DFT results

Q: What does PBEsol on HSE06 geometries give for Cd at a substitutional site in diamond cubic elemental silicon (Fd-3m) (charge +1, spin 3/2, about Td symmetry, nucleus: Si with 4 Si at 2.35 Å, 7.72 Å from the atom with the most spin, mean of 12 alike) (remark: the isotropic part lacks core polarization)?
A: The ²⁹Si isotropic hyperfine coupling constant is -1.66 MHz and the anisotropic HF interaction constant b for ²⁹Si (defined by A∥ = a + 2b) is -0.79 MHz.